Compound & Symmetry & System & Functional & Remark & Result & measured \\
\hline
ordered chalcopyrite zinc tin phosphide & - & - & optB88-vdW & - & computed energy gap 0.74 eV & band gap 1.62 eV \\
orthorhombic Ta-Au compound TaAu & Cmme, orthorhombic & - & LDA & - & E_f -0.13 eV/atom & - \\
orthorhombic Al1 B1 Ga2 P4 & Amm2, orthorhombic & - & PBEsol & doubtful & mean high-frequency relative permittivity 10.54; static refractive index n(0) averaged over directions 3.247 & - \\
Cs3OI & Pm-3m & - & r2SCAN & - & volume per atom 40.5 Å³/atom & - \\
trigonal calcium cadmium telluride Ca2CdTe3 & P-3m1, trigonal & - & SCAN+rVV10 & - & electron band mass 0.37 m₀ & - \\
rhombohedral sodium zinc tin chloride Na2ZnSnCl6 & R3, rhombohedral & - & LDA & - & hole effective mass (harmonic mean over directions) 1.475 m₀ & - \\
trigonal S4 Se2 V2 Zr1 & P-3m1, trigonal & -2.25% biaxial strain parallel to (0001) & r²SCAN+rVV10 & - & lowest zone-centre optic mode frequency (negative when imaginary) 27.59 cm^-1 & - \\
monoclinic Bi1 S1 Se3 Tl2 Y1 & Pm, monoclinic & - & LDA & doubtful: it includes the strain energy of another functional's geometry & excess enthalpy over a mechanical mixture of P2/m YTl2BiS4 and P2/m YTl2BiSe4 -1.217 meV per atom & - \\